DFT results

Task: estimate the PET-OMat-S (machine-learned potential) result for Ti5Cd3 (Cmmm).
Answer: polycrystalline shear modulus in the Voigt-Reuss-Hill approximation 35.60 GPa, Young's modulus E in the Hill approximation 94.19 GPa, Hill-averaged Poisson ratio 0.323, longitudinal sound velocity v$_l$ (polycrystalline) 4.587 km/s, aggregate shear-wave velocity V$_S$ 2.346 km/s and Debye temperature derived from elastic moduli 295.8 K

Q: What does PET-MAD-S 1.6 (machine-learned potential) give for Mo$_4$N$_3$ (C2/m)?
A: The polycrystalline shear modulus in the Voigt-Reuss-Hill approximation is 141.2 GPa, the Young's modulus E in the Hill approximation is 364.5 GPa, the Hill-averaged Poisson ratio is 0.291, the longitudinal sound velocity v$_l$ (polycrystalline) is 7.162 km/s, the aggregate shear-wave velocity V$_S$ is 3.891 km/s and the Debye temperature derived from elastic moduli is 584.1 K.